formula & space group & case & theory & remark & result \\
\hline
TiTaNb4N6 & P3m1 & - & LDA & - & electronic density of states near the Fermi level (within about 0.4 eV) 0.291 states/eV per atom \\
AgLaO$_2$ & R-3m & - & PBE+D3 & - & theoretical band-gap energy 1.55 eV \\
phosphorus triiodide & R-3 & - & PBEsol+D3(BJ) & doubtful & effective mass of electrons 1.42 m_e \\
HfTaN$_2$ & Amm2 & +3% axial strain in the [001] direction & rev-vdW-DF2 & - & theoretical band-gap energy 0.00 eV \\